| crystal | symmetry | case | functional | remark | result |
|---|---|---|---|---|---|
| the reaction MoCl4(g) + 3 SiH3CH3(g) → MoSi2(s) + SiCl4(g) + 3 H2(g) + 3 CH4(g) | - | - | rev-vdW-DF2 | this method missed its lab check, putting depositions too far uphill | electronic reaction energy -5.23 eV; reaction free energy with each gas at 1 bar (200 °C) -6.23 eV; reaction free energy with each gas at 1 bar (300 °C) -6.45 eV; reaction free energy with each gas at 1 bar (400 °C) -6.67 eV |
| rhombohedral lanthanum aluminium oxide | R3̄c | Ti incorporated on the Al sublattice (Ti(Al)), total magnetic moment 0 μB for q = +1 and 1 μB for q = 0 | DD-r2SCAN | - | transition level above valence band (+1/0) 4.40 eV; transition level below conduction band (+1/0) 1.85 eV |
| bixbyite In2O3 | Ia-3 | Ti on In's site next to a vacancy of In, on the In site with 6 O neighbours at a mean 2.18 Å and the In site with 6 O neighbours at a mean 2.19 Å, net spin 1 μB at charge +1 and 0 μB at charge 0 | r2SCAN + one-dimensional multiphonon theory with HSE06 coupling | one charge is never the lowest (negative U); a lower electronic state was found; the host also self-traps holes; such values missed their lab check badly, and real capture can be far faster | direct multiphonon capture cross-section at 300 K (hole capture at charge 0) 4.6e-15 cm² |
| Ag_Ni in the outermost plane of the ferromagnetic Ni(100) surface | - | - | RPBE on rescaled rev-vdW-DF2 geometries | the same calculation in rev-vdW-DF2 missed its lab check on pure metals | substitution energy (Ag taken from solid Ag, Ni returned to ferromagnetic solid Ni) -0.17 eV; segregation energy (from the like site 5.2 Å deep, negative if this site is favored) -1.28 eV |
| molybdenum | Im3̄m | ordered alloy with rhodium at a site fraction x = 1/16 on the molybdenum sublattice, charge-neutral Mo₁₅Rh cell with Pm-3m symmetry, uniaxial tensile loading along [100], all other stress components relaxed to zero | r2SCAN meta-GGA | - | transverse strain (perpendicular to the load and to [010], at 1% tensile strain) -0.3 %; transverse strain (perpendicular to the load and to [010], at 2.5% tensile strain) -0.7 %; transverse strain (perpendicular to the load and to [010], at 5% tensile strain) -1.3 %; transverse strain (perpendicular to the load and to [010], at 7.5% tensile strain) -2.0 %; transverse strain (perpendicular to the load and to [010], at 10% tensile strain) -2.8 %; transverse strain (perpendicular to the load and to [010], at 11.2% tensile strain) -3.2 % |
| aqueous [Hf(C₆H₄O₂)(H₂O)₆]²⁺ ion | - | dodecahedral, singlet, ligand bound by 2 phenolic O; ligand, in any protonation state: catecholate | B3LYP-D4/C-PCM with no outer waters | - | shortest bond length from Hf to the ligand's phenolic O 2.058 Å; longest bond length from Hf to the ligand's phenolic O 2.087 Å; shortest bond length from Hf to water 2.251 Å; longest bond length from Hf to water 2.324 Å |
| antipolar o-ZrO₂ (Pbca) doped with 3.12 cat.% La and with Cl on 1.56% of the anion sites | - | stress-free, Zr₃₁LaO₆₃Cl SQS supercell, one configuration | r2SCAN+rVV10 | - | effective coordination number of Cl 3.2; mean bond length of Cl 2.516 Å |
| amorphous In-Ga-O with In:Ga = 1:5 | - | Ga atom (neighbours O at 1.85, 1.86, 1.89, 1.91 and 2.05 Å; nearest metal Ga at 2.79 Å; 2.59 Å from the defect) at interstitial H (charge +1; as a hydroxyl; nearest metals Ga at 2.3 Å, Ga at 2.6 Å, Ga at 2.8 Å, Ga at 2.8 Å and Ga at 2.8 Å) | r2SCAN meta-GGA | such values missed their lab check; a learned potential made the glass | quadrupole coupling C_Q of ⁷¹Ga -5.1 MHz; field-gradient asymmetry η 0.44 |
| SiH3N(CH3)2 adsorbed on Si-terminated CoSi2(111) precovered with 2.7 Me-amd per nm² | - | 1.49 nm² cell, Me-amd: N,N'-dimethylacetamidinate | rev-vdW-DF2 | this method missed its lab check on clean surfaces; an adsorbed state may be short-lived; the layer has a lower arrangement that the search missed | adsorption energy (negative if bound) -0.42 eV |
| (001)-oriented SnF₄ surface | - | reaction Sn(NMe2)2* + F* + Ga(NMe2)3(g) → Sn(NMe2)3* + GaF(NMe2)2(g) at a top Sn atom (originally bonded to 6 F), surface area of 1.65 nm² per cell | RPBE//r2SCAN+rVV10 | not checked against measurements; a state may be metastable | reaction energy of the ligand's uptake -0.45 eV |
| amorphous Ga-Zn oxide (Ga:Zn = 2:1) | - | O atom (neighbours Ga at 1.82 Å (which has 4 O), Ga at 1.89 Å (5 O), Ga at 2.00 Å (5 O)), defect-free, quenched sample 8, 1 eV broadening, energy scale calibrated to ZnO's measured peak | r2SCAN with half a core hole | not checked against measurements; a learned potential made the glass | peak cross-section of the O K-edge absorption (1st of 3 peaks) 0.99 Mb; peak cross-section of the O K-edge absorption (2nd of 3 peaks) 0.75 Mb; peak cross-section of the O K-edge absorption (3rd of 3 peaks) 0.97 Mb |
| the reaction HCl* → Cl* + H* on Ru/Si-terminated CsCl-type RuSi(110) precovered with 3.1 Cl per nm² | - | 0.97 nm² cell | harmonic transition-state theory on RPBE//rev-vdW-DF2 | - | log10 of the backward rate constant in s⁻¹ (300 °C, per site at unit coverages) 5.2 |